Computed values

crystal & symmetry & system & experimental value & theory & remark & result \\
\hline
AgCuAl4 & P3m1 & (11-20) surface, 4.2 Å film & - & HSE06 & - & calculated band gap 0.00 eV \\
tetragonal stannous oxide & - & sheet, layer count 3 & SnO (P4/nmm): ionisation energy = 4.65 eV (film, p-type, measured in air, photoelectron spectroscopy in air) & LDA & - & ionization energy 4.56 eV \\
hexagonal trinickel nitride & - & - & - & HSE06 & - & density of states within about 0.4 eV of the Fermi level 0.371 states/eV per atom \\
SrPt₅Sb & P-1, No. 2 & point defect V(Sb)×, 42-site supercell & - & r2SCAN+SOC & - & density of states within about 0.4 eV of the Fermi level 0.662 states/eV per atom \\
Sn₂PtS₄Se₂ & Cm, No. 8 & sheet, layer count 2 & - & rVV10 & doubtful & electron affinity 5.30 eV \\
B1 yttrium monoselenide & - & - & band gap = 0 eV (a metal, no gap) & WC & - & calculated band gap 0.00 eV \\
Zn2NI & Pnma & Te substituting for I, 1 in 8 & - & PBEsol & - & net spin moment of the cell 1 μB; largest spin moment on one atom 0.348 μB \\
Ba2Ag4Sn2SeS5Te2 & P1 & - & - & SevenNet-l3i5+D3(BJ) (machine-learned potential) & - & shear modulus (Hill average) 11.06 GPa; Young's modulus (Hill average) 29.47 GPa; highest zone-centre vibration of the computed cell 319.9 cm⁻¹; energy of mixing from BaAg2SnSe3Te and BaAg2SnS3Te in the P1 structure 1.951 meV/atom; Poisson's ratio (Hill average) 0.332; longitudinal speed of sound in a polycrystal 2.790 km/s \\
Rb2LiIrH6 & P-3m1 & (11-20) surface, 8.9 Å film & - & r²SCAN & - & ionization energy 4.23 eV \\
Mg₂Ir₅ZnB₂ & P4/mbm, No. 127 & point defect Cu(Ir) (14-fold site), 1 out of 20 & - & PET-OMat-S (machine-learned potential) & - & substitution energy 0.35 eV \\
CsKAg₂F₆ & I422, No. 97 & - & - & SevenNet-l3i5 (machine-learned potential) & doubtful & shear modulus (Hill average) 16.04 GPa; Young's modulus (Hill average) 43.64 GPa; highest zone-centre vibration of the computed cell 366.2 cm⁻¹; Poisson's ratio (Hill average) 0.360; longitudinal speed of sound in a polycrystal 3.937 km/s; transverse speed of sound in a polycrystal 1.840 km/s \\
Cu₂SiS₃ & Cmc2₁, No. 36 & point defect Br(S) (next to 3 Cu and 1 Si), 1 out of 18 & - & HSE06 & - & lattice constant a 11.05 Å; lattice constant b 6.434 Å; lattice constant c 6.164 Å; mean distance from the doped site to its 4 nearest neighbours 2.637 Å; change in volume per atom 2.187 % \\